DFT results

Task: estimate the PET-OMat-S+D3(BJ) (machine-learned potential) result for As1 Li6 P1 (P-6m2).
Answer: bulk modulus K 42 GPa

Q: What does PET-OMAD-S (machine-learned potential) give for Cd1 Hg1 S4 Tl4 (P2/m)?
A: The bulk modulus K is 20 GPa.

Task: estimate the r2SCAN meta-GGA result for AgCuAlInSe4 (I-4).
Answer: bulk modulus K 62 GPa

Task: estimate the MACE-MPA-0 (machine-learned potential) result for Cd3MnS2Se2 (R-3m).
Answer: bulk modulus K 67 GPa

Task: estimate the PET-OMat-S (machine-learned potential) result for rhombohedral Lu6MoO12.
Answer: bulk modulus K 153 GPa

Task: estimate the PET-OMat-S (machine-learned potential) result for Mg2 O3 Ta1 (P-3m1).
Answer: bulk modulus K 186 GPa

Q: What does SevenNet-0 (machine-learned potential) give for Ba3 Bi2 P4 (C2/c) (remark: doubtful: it relaxed to a cell whose proportions differ from the given one's by over 8%)?
A: The bulk modulus K is 35 GPa.

Q: What does rev-vdW-DF2 give for Ag2 Cl6 Ti1 (R-3) (on the lattice of Ag2ZrCl6)?
A: The bulk modulus K is 14 GPa.

Task: estimate the DFT (PBEsol) result for Co1 Fe1 Si1 (P63/mmc).
Answer: bulk modulus K 219 GPa

Q: What does PET-OMat-S (machine-learned potential) give for Ba1 Sr2 Zn4 (Immm)?
A: The bulk modulus K is 25 GPa.

Task: estimate the MACE-MPA-0 (machine-learned potential) result for O1 Sc1 Sn1 (P4/nmm).
Answer: bulk modulus K 59 GPa

Q: What does SevenNet-l3i5 (machine-learned potential) give for Cd1 Hg4 Se2 Te3 (I-4m2)?
A: The bulk modulus K is 37 GPa.